Calculated properties

Formula & Case & Functional & Remark & Si–C distance (attacked atom to leaving atom) [Å] & Separation between the Si under attack and the incoming molecule's S [Å] & S(molecule)–H(transferred) distance [Å] & Internuclear distance r from the migrating H to the leaving-group C [Å] \\
\hline
hydrogenated amorphous silicon carbide (SiC:H) with 42% H (modelled as Si40C44H60) & reaction Si-C + H2S → Si-SH + H-C of one molecule with one Si-C bond, at one 1.86 Å bond picked as typical, with the attacked Si bonded to 1 H and 3 C, and the leaving C to 4 Si at angles of 95°, 104° and 109° to the bond, in the product & r²SCAN+rVV10 & the glass is a bond-switching model & 3.01 & 2.16 & 2.67 & 1.09 \\
amorphous porous organosilicate (SiCOH) with a 2:3 molar ratio of methyl groups to silicon (Si27C18O45H54 structural model) & reaction Si-CH3 + H2S → Si-SH + CH4 of one molecule with one Si-CH3 bond, at one 1.84 Å bond picked for a low product, with the attacked Si bonded to 3 O and 1 C, and the leaving C to 3 H and 1 Si at angles of 109°, 111° and 113° to the bond, with the molecule beside it, before it reacts & r²SCAN+rVV10 & the glass is a bond-switching model & 1.84 & 4.33 & 1.35 & 3.03 \\